Computed values

At the HSE06 level, Na2NiSnF8 [Cmmm] shows a calculated band gap of 5.0 eV.